{"formula": "barium hafnium sulfide", "sg": "Cmcm", "xc": "PET-OMAD-S (machine-learned potential)", "softest optical mode frequency at q = 0 (negative if unstable) [1/cm]": 18.18}